DFT results

Formula	Space group	Case	Method	Remark	Result	experiment
GeS2	I-42d, tetragonal	+1% biaxial strain parallel to (100)	DFT (LDA)	-	calculated lowest direct band-gap energy E_dir 2.575 eV	-
K2CaBr4	I4/mmm	-	DD-PBE0	-	calculated lowest direct band-gap energy E_dir 6.886 eV	-
Sr3PbS4	P4/mmm	on the lattice of Sr3CaS4	DFT (LDA)	-	calculated lowest direct band-gap energy E_dir 1.134 eV	-
scheelite-type BaWO4	I4_1/a, tetragonal	-	DFT-HSE06	-	calculated lowest direct band-gap energy E_dir 6.379 eV; directional harmonic mean hole mass ⟨1/mh*⟩⁻¹ 3.110 m_e	-
C6H5ClN2	P-1, triclinic	-	r2SCAN+D3(BJ)	-	calculated lowest direct band-gap energy E_dir 2.617 eV	-
SnPtS4	P3m1	-	GW (G0W0 from PBEsol)	-	calculated lowest direct band-gap energy E_dir 2.081 eV	-
Tl2Te	P-3m1	-	WC	doubtful: the gap is so narrow that the bands may be crossed or inverted	calculated lowest direct band-gap energy E_dir 0.650 eV	-
PtSeO4	Cmcm	at 5 GPa	DFT-HSE06	-	calculated lowest direct band-gap energy E_dir 1.875 eV; directional harmonic mean hole mass ⟨1/mh*⟩⁻¹ 2.972 m_e	-
TiRuAl2	F-43m, cubic	+0.75% biaxial strain parallel to (111)	DFT-HSE06	-	calculated lowest direct band-gap energy E_dir 0.854 eV; directional harmonic mean hole mass ⟨1/mh*⟩⁻¹ 0.519 m_e; ΔE vs. the undeformed cell 1.624 meV per atom; mean in-plane stress σ∥ (positive = tensile) 2.892 GPa	-
cubic NaTaO3	-	-	B3LYP	-	calculated lowest direct band-gap energy E_dir 4.822 eV; Hill shear modulus 118.6 GPa; E_VRH 298.6 GPa; single-crystal elastic constant C11 461.9 GPa; single-crystal elastic constant C12 78.46 GPa; single-crystal elastic constant C44 85.09 GPa	NaTaO3 (orthorhombic perovskite, Pnma): band gap 4.0 eV
Rb2K2AgAuP2	Pm, monoclinic	-0.75% biaxial strain parallel to (010)	N12	-	calculated lowest direct band-gap energy E_dir 1.161 eV	-
Mg4WTe3O16	C2, monoclinic	-1% biaxial strain parallel to (001)	DFT-PBEsol	-	calculated lowest direct band-gap energy E_dir 2.229 eV	-